Computed values

## GeLa2Rh3 [P6_3/mmc, No. 194]
GGA-PBEsol results
incompressibility: 139 GPa

## NbSe8VY2 [I-4, No. 82]
vdW-DF results
mh* (harmonic average over directions): 0.943 m0

## N3Sc2Y [P2_1/m, No. 11]
HSE06 results
calculated E_gap: 1.0 eV

## columbite titania
vdW-DF-cx results
remark: doubtful: it includes the strain energy of another functional's geometry
formation energy per atom: -3.3 eV per atom
lab value: TiO2 (phase not stated): formation enthalpy = -912 kJ/mol (298 K)

## U2Co2In [P4/mbm], Y substituting for U, 1 in 12
HSE06 results
D(E) averaged from about 0.4 eV below to about 0.4 eV above EF: 0.656 states/eV per atom

## CClGd2 [R-3m, No. 166], (11-20) slab, 7.3 Å thick film
BEEF-vdW results
D(E) averaged from about 0.2 eV below to about 0.2 eV above EF: 0.943 states/eV per atom
spin polarization ratio near the Fermi energy: -56.73 %
largest local magnetic moment (spin contribution): 6.873 Bohr magnetons

## ordered Sn0.6Ge0.4Se2 [C2/m, No. 12]
rVV10 results
incompressibility: 36 GPa

## Au2CuTa [P4/mmm, No. 123], (110) slab, 4.1 Å thick film
PET-OMat-S (machine-learned potential) results
surface energy σ: 1.5 J m-2

## Fe5Si4W [P4/mmm, No. 123], (110) slab, 5.8 Å thick film
HSE06 results
remark: doubtful: it includes the strain energy of another functional's geometry
surface energy σ: 2.8 J m-2

## MgNi5 [Cmmm, No. 65], (100) slab, 10.7 Å thick film
WC results
remark: doubtful: it includes the strain energy of another functional's geometry
surface energy σ: 2.5 J m-2

## Al5Ta4 [I4/mmm, No. 139], Sn substituting for Al (SnAl) (next to 8 Al and 4 Ta), 1 of 15 replaced
GGA-PBEsol results
D(E) averaged from about 0.4 eV below to about 0.4 eV above EF: 0.458 states/eV per atom

## Ba2S2Te2Zr [I4/mmm, No. 139], neutral Te self-interstitial (Te_i), 35-atom host supercell
r2SCAN0 results
calculated largest Eg near the Fermi energy: 1.637 eV
calculated energy gap between occupied and unoccupied states: 1.637 eV